Simulation summary

CsLiHgS2 (space group I-4m2); PBEsol (remark: doubtful); mean electronic relative permittivity 5.707; long-wavelength refractive index (mean over directions) 2.389
SiCN2 (space group Pmn2_1, No. 31); r2SCAN+D3(BJ)-ATM; mean electronic relative permittivity 5.131; long-wavelength refractive index (mean over directions) 2.265
Ag3AuSe2 (space group R-3c), on the lattice of Na3AuSe2; PBEsol (remark: doubtful); mean electronic relative permittivity 11.03; long-wavelength refractive index (mean over directions) 3.321
RhAgS2 (space group R-3m, No. 166); PBEsol (remark: doubtful); mean electronic relative permittivity 14.41; long-wavelength refractive index (mean over directions) 3.797
RbLi2PSeS3 (space group Cm, No. 8); r2SCAN; mean electronic relative permittivity 3.940; long-wavelength refractive index (mean over directions) 1.985
MgSnBr6 (space group R-3), -3% biaxial strain in the (0001) plane; PBEsol (remark: doubtful); mean electronic relative permittivity 5.479; long-wavelength refractive index (mean over directions) 2.341
BeZn3S4 (space group R3m), +2.4% uniaxial strain along [1-100]; r2SCAN+D3(BJ); mean electronic relative permittivity 5.295; long-wavelength refractive index (mean over directions) 2.301
B1 BaSe; r2SCAN; mean electronic relative permittivity 4.752; long-wavelength refractive index (mean over directions) 2.180; birefringence (extraordinary less ordinary index) 0.000; vs experiment: electronic permittivity = 4.9 (rock-salt), refractive index = 2.268 (cubic, at 589 nm, 298 K)
cubic HfCaF6; LDA; mean electronic relative permittivity 1.962; long-wavelength refractive index (mean over directions) 1.401; birefringence (extraordinary less ordinary index) 0.000
Na3PSe3S (space group R3m, No. 160); PBEsol (remark: doubtful); mean electronic relative permittivity 5.153; long-wavelength refractive index (mean over directions) 2.270
RbCa2O6I (space group R-3); r2SCAN+D4; mean electronic relative permittivity 3.006; long-wavelength refractive index (mean over directions) 1.734; birefringence (extraordinary less ordinary index) 0.039
Li3PTe4 (space group I-42m, No. 121); PBEsol (remark: doubtful: it relaxed to a cell whose proportions differ from the given one's by over 8%); mean electronic relative permittivity 8.433; long-wavelength refractive index (mean over directions) 2.904; lowest optical phonon at the zone centre (negative if imaginary) 10.89 cm⁻¹
Sr2CaI6 (space group P-62m); r2SCAN+D3(BJ)-ATM; mean electronic relative permittivity 4.403; long-wavelength refractive index (mean over directions) 2.098; birefringence (extraordinary less ordinary index) -0.032
Pd2RbCs3TeSe3 (space group P1, No. 1); PBEsol (remark: doubtful); mean electronic relative permittivity 6.889; long-wavelength refractive index (mean over directions) 2.625
SrBa3AsSbBr2 (space group Pm, No. 6); r2SCAN (remark: doubtful); mean electronic relative permittivity 5.539; long-wavelength refractive index (mean over directions) 2.353
ZnCsI3 (space group Cmc2_1, No. 36); LDA; mean electronic relative permittivity 3.692; long-wavelength refractive index (mean over directions) 1.921; lowest optical phonon at the zone centre (negative if imaginary) 16.98 cm⁻¹
Sc7YSr4O16 (space group Pm, No. 6); r2SCAN+D3(BJ)-ATM; mean electronic relative permittivity 4.146; long-wavelength refractive index (mean over directions) 2.036
BiCa2SbO6 (space group R3, No. 146); PBEsol; mean electronic relative permittivity 4.963; long-wavelength refractive index (mean over directions) 2.228; birefringence (extraordinary less ordinary index) -0.006
InRb2CsBr3Cl (space group Pm, No. 6), -0.8% biaxial strain parallel to (001); r2SCAN; mean electronic relative permittivity 2.850; long-wavelength refractive index (mean over directions) 1.688
BiLa6AsO12 (space group R-3, No. 148); r2SCAN; mean electronic relative permittivity 4.662; long-wavelength refractive index (mean over directions) 2.159; birefringence (extraordinary less ordinary index) -0.076
MgZnIn4O8 (space group R3m); PBEsol (remark: doubtful); mean electronic relative permittivity 4.695; mean lattice thermal conductivity at 300 K 14.00 W/(m K); lattice thermal conductivity across the c axis at 300 K 14.71 W/(m K); lattice thermal conductivity along the c axis at 300 K 12.57 W/(m K); mean lattice thermal conductivity at 300 K with a single isotope of each element 14.06 W/(m K); long-wavelength refractive index (mean over directions) 2.167
Co4NbTa3Ge4 (space group P-43m, No. 215); LDA; mean electronic relative permittivity 20.39; long-wavelength refractive index (mean over directions) 4.516; birefringence (extraordinary less ordinary index) 0.000
Ag2MgTe2 (space group P-3m1, No. 164); PBEsol (remark: doubtful); mean electronic relative permittivity 13.35; long-wavelength refractive index (mean over directions) 3.653
KNaCa2Cl2Br4 (space group Amm2); PBEsol; mean electronic relative permittivity 3.100; long-wavelength refractive index (mean over directions) 1.761
HgZnMgO3 (space group P2/m, No. 10), -1% strain applied along the [001] axis; PBEsol (remark: doubtful); mean electronic relative permittivity 6.354; long-wavelength refractive index (mean over directions) 2.521
Zn3CaSeTe3 (space group R3m, No. 160), at 2 gigapascals; PBEsol; mean electronic relative permittivity 7.479; long-wavelength refractive index (mean over directions) 2.735
SnBe2SiP4 (space group I-4, No. 82), +3% biaxial strain parallel to (001); PBEsol (remark: doubtful); mean electronic relative permittivity 10.77; long-wavelength refractive index (mean over directions) 3.281
Au2RbKCs2P2 (space group Pm, No. 6); PBEsol (remark: doubtful); mean electronic relative permittivity 7.235; long-wavelength refractive index (mean over directions) 2.690
Hf2BiNaO6 (space group R3, No. 146), +3% strain applied along the [11-20] axis; r2SCAN+D3(BJ)-ATM; mean electronic relative permittivity 4.599; long-wavelength refractive index (mean over directions) 2.145
ZrHfMg2N4 (space group P2/m, No. 10); PBEsol (remark: doubtful); mean electronic relative permittivity 8.548; long-wavelength refractive index (mean over directions) 2.924
CdSe (space group R3m, No. 160), same cell size and shape as CdS; PBEsol (remark: doubtful); mean electronic relative permittivity 7.617; long-wavelength refractive index (mean over directions) 2.760; vs experiment: unstrained CdSe (P63mc): electronic permittivity = 5.8 (optical dielectric constant), refractive index = 2.64
LiIBr2 (space group C2/m, No. 12); EV93 (remark: doubtful); mean electronic relative permittivity 4.529; long-wavelength refractive index (mean over directions) 2.128